Calculated properties

* MoOF(ads) on Mo(111): r²SCAN+rVV10//rev-vdW-DF2 (remark: the same calculation in rev-vdW-DF2 missed its lab check) binding energy to the surface (negative if bound) -6.70 eV, formation energy relative to Mo(s), HF(g), H2O(g) and H2(g) -3.31 eV
* HfCp(NMe2)3 adsorbed on hydroxylated monoclinic HfO2(-111), with 2.3 terminal OH and 2.3 bridging OH per nm², intact molecule, surface coverage 0.76 nm^-2: ωB97M-V//r²SCAN+rVV10 (remark: not checked against measurements) ΔE_ads (negative means binding) -1.54 eV
* AlCl3 adsorbed on a bare GaN(10-10) slab, intact molecule, surface coverage 1.01 nm^-2: RPA+rSE@PBEsol//r²SCAN+rVV10 (remark: not checked against measurements; counts from the monomer, though the vapour can be largely dimers; at best metastable, as a reacted form is lower in r2SCAN+rVV10) ΔE_ads (negative means binding) -3.31 eV
* NH3 on Ru(0001) precovered with 0.25 ML O in hcp sites, (2×2) cell, intact molecule, surface coverage 0.99 nm^-2: rev-vdW-DF2 (remark: not checked against measurements) ΔE_ads (negative means binding) -1.51 eV
* Si2Cl6 adsorption on clean Ia-3 Y2O3(111), intact molecule, surface coverage 0.52 nm^-2: r²SCAN+rVV10 (remark: not checked against measurements; at best metastable, as a reacted form is lower in r2SCAN+rVV10) ΔE_ads (negative means binding) -2.45 eV
* OH on fluorinated bixbyite In2O3(111) (3.4 bridging F/nm²), intact molecule, surface coverage 0.56 nm^-2: ωB97M-V//r²SCAN+rVV10 (remark: not checked against measurements) ΔE_ads (negative means binding) -0.92 eV
* adsorbed CH3NC(CH3)NCH2 on Co/Si-terminated CoSi(100): r²SCAN+rVV10//rev-vdW-DF2 (remark: the same calculation in rev-vdW-DF2 missed its lab check; the slab's lower magnetic state isn't used) binding energy to the surface (negative if bound) -3.41 eV, formation energy taking CH4(g), NH3(g) and H2(g) as reference states 3.50 eV
* CO on O/Ir(111) at an O precoverage of 9.7 atoms/nm², simulation cell of 1.03 nm² in the surface plane: optB88-vdW//rev-vdW-DF2 (remark: the same calculation in rev-vdW-DF2 missed its lab check on clean surfaces; the layer rearranges into a higher form than its reference, and a lower one may exist; the search may have missed a lower arrangement of the layer) binding energy to the surface (negative if bound) -1.48 eV, ΔΔE_ads vs. clean surface (positive = weaker binding) 0.66 eV
* AlH(CH3)F* on γ-TiAl(110) with Al termination: rev-vdW-DF2 (remark: this method missed its lab check) binding energy to the surface (negative if bound) -1.86 eV, formation energy relative to Al(s), CH4(g), HF(g) and H2(g) -2.14 eV
* NH3 adsorbed on Ge(100)-(2×1), with one H on each dimer atom, coverage 0.78 per nm², intact: HSE06-D3//r²SCAN+rVV10 (remark: not checked against measurements) ΔE_ads (negative means binding) -0.28 eV
* NH2 adsorbed on CH3-terminated Si(111), with one CH3 on each top Si atom, intact molecule, surface coverage 0.87 nm^-2: rev-vdW-DF2//r²SCAN+rVV10 (remark: not checked against measurements; at best metastable, as a reacted form is lower in r2SCAN+rVV10; a bond of the surface opens) ΔE_ads (negative means binding) -0.38 eV
* RhCl(PF3)2 adsorbed on NH-precovered Rh(111) with 5.7 NH per nm², simulation cell of 1.57 nm² in the surface plane: r²SCAN+rVV10//rev-vdW-DF2 (remark: the same calculation in rev-vdW-DF2 missed its lab check on clean surfaces; the slab's lower magnetic state isn't used) binding energy to the surface (negative if bound) -3.47 eV
* adsorbed SF6 on 4H-SiC(0001):H with every surface Si site bearing one H, intact molecule, surface coverage 1.02 nm^-2: HSE06-D3//r²SCAN+rVV10 (remark: not checked against measurements) ΔE_ads (negative means binding) -0.20 eV
* Al(N(CH3)2)Cl2 adsorbed on Al-terminated θ-CuAl2(001): r²SCAN+rVV10//rev-vdW-DF2 (remark: the same calculation in rev-vdW-DF2 missed its lab check) binding energy to the surface (negative if bound) -2.46 eV, formation energy (reference states: Al(s), CH4(g), NH3(g), HCl(g), H2(g)) -2.84 eV
* GaBr3 adsorbed on α-cristobalite SiO2(101) with 4.9 × 10¹⁴ single silanols per cm², intact molecule, surface coverage 0.61 nm^-2: r²SCAN+rVV10 (remark: this method missed its lab check; counts from the monomer, though the vapour can be largely dimers) ΔE_ads (negative means binding) -1.23 eV
* SiMe3Cl adsorbed on hydroxylated wurtzite ZnO(10-10), with 3.0 terminal OH, 3.0 bridging OH and 3.0 H2O per nm², intact molecule, surface coverage 0.75 nm^-2: rev-vdW-DF2//r²SCAN+rVV10 (remark: not checked against measurements; at best metastable, as a reacted form is lower in r2SCAN+rVV10) ΔE_ads (negative means binding) -0.43 eV
* H2S adsorbed on amorphous Al2O3 with 7.2 OH per nm², coverage 0.90 per nm², intact: RPBE-D3//r²SCAN+rVV10 (remark: not checked against measurements; one small patch, and a learned potential made the glass; the surface is metastable, as it has a lower form) ΔE_ads (negative means binding) -0.60 eV
* CO2 on N-terminated ε-TaN(10-11): rev-vdW-DF2 (remark: this method missed its lab check) binding energy to the surface (negative if bound) -2.57 eV, formation energy taking H2O(g), CH4(g) and H2(g) as reference states -0.59 eV
* CuI(ads) on Cu(111): optB88-vdW//rev-vdW-DF2 (remark: the same calculation in rev-vdW-DF2 missed its lab check) binding energy to the surface (negative if bound) -2.61 eV, formation energy w.r.t. Cu(s) + HI(g) + H2(g) -1.02 eV
* N2/HfSi(210) (Si termination, lattice parameters b < c < a): optB88-vdW//rev-vdW-DF2 (remark: the same calculation in rev-vdW-DF2 missed its lab check) binding energy to the surface (negative if bound) -0.75 eV, ΔEf [NH3(g)/H2(g) reference] 0.80 eV
* tricarbonyl(1,3-cyclohexadiene)ruthenium adsorbed on bare TiN(100), intact molecule, surface coverage 0.86 nm^-2: rev-vdW-DF2 (remark: the same calculation in r2SCAN+rVV10 missed its lab check) ΔE_ads (negative means binding) -1.11 eV
* NbCl5 on H-terminated Si0.5Ge0.5(100)-(2×1), with one H per dimer atom, intact molecule, surface coverage 0.82 nm^-2: RPBE-D3//r²SCAN+rVV10 (remark: not checked against measurements; one random arrangement of the alloy) ΔE_ads (negative means binding) -0.74 eV
* AlMe2(OiPr) adsorbed on fluorinated β-Ga2O3(010), with 2.9 terminal F and 8.7 bridging F per nm², intact molecule, surface coverage 0.73 nm^-2: HSE06-D3//r²SCAN+rVV10 (remark: not checked against measurements; counts from the monomer, though the vapour can be largely dimers; the surface is metastable, as it has a lower form; at best metastable, as a reacted form is lower in r2SCAN+rVV10; a bond of the surface opens) ΔE_ads (negative means binding) -3.13 eV
* clean amorphous InGaZnO4 with adsorbed GaCl3, intact molecule, surface coverage 0.86 nm^-2: ωB97M-V//r²SCAN+rVV10 (remark: not checked against measurements; partly dissociated, with a bond stretched by over 18%; one small patch, and a learned potential made the glass; counts from the monomer, though the vapour can be largely dimers) ΔE_ads (negative means binding) -3.22 eV